First-principles data

formula & space group & system & functional & remark & work function [eV] \\
\hline
Ti$_4$Ru$_5$Al(1 0 1) surface & P4/mmm, no. 123 & 6.0 Å film & vdW-DF3-opt1 & - & 3.86 \\
RhNi4 & I4/mmm & (110) surface, 7.2 Å film & HSE12s & doubtful: the run may have ended in a false, metastable or unconverged electronic or spin state & 4.15 \\
Pd$_2$AuBi & - & slab model of the (110) surface, about 9 Å thick & HSE12s & - & 4.66 \\
Ti$_3$VC$_2$N$_2$(0 1 0) surface & C2/m, no. 12 & 6.0 Å film & HSE06 & - & 3.60 \\
LaScTiIr2 & I-4m2 & (100) surface, 8.5 Å film & r2SCAN & - & 3.24 \\
Zr$_2$MoB$_6$(10$\bar{1}$0) surface & P6/mmm, no. 191 & 4.6 Å film & PBEsol & - & 4.21 \\
WPtAu(1 0 1) surface & P4/nmm, no. 129 & 8.1 Å film & r2SCAN & - & 5.08 \\
Pd2InSb & P21/c & (100) surface, 7.9 Å film & r²SCAN+SOC & - & 4.34 \\
ZrIrSi & Pnma & (100) surface, 6.5 Å film & PBEsol & - & 4.70 \\
BaAg$_2$InSe$_4$(1 0 0) surface & I$\bar{4}$2m, no. 121 & 3.6 Å film & r²SCAN+D3(BJ)-ATM+SOC & - & 5.96 \\
CoPdCuSn(11$\bar{2}$0) surface & P3m1, no. 156 & 5.8 Å film & r2SCAN & - & 4.41 \\
Mn$_2$Co$_3$Al(0 1 0) surface & Cmmm, no. 65 & 5.9 Å film & PBEsol & - & 4.98 \\
Ti$_3$MoC$_4$(11$\bar{2}$0) surface & R$\bar{3}$m, no. 166 & 7.6 Å film & PBEsol & - & 4.08 \\
Ba$_2$Cu$_2$BiS$_5$(0 1 0) surface & C2/m, no. 12 & 6.0 Å film & r²SCAN+D3(BJ)-ATM & - & 4.15 \\
CaNiGa$_2$(0 0 1) surface & Cmcm, no. 63 & 13.8 Å film & r²SCAN+rVV10 & - & 4.22 \\
Ca$_2$Au$_6$Sb(10$\bar{1}$0) surface & P$\bar{3}$m1, no. 164 & 5.5 Å film & r2SCAN & - & 3.93 \\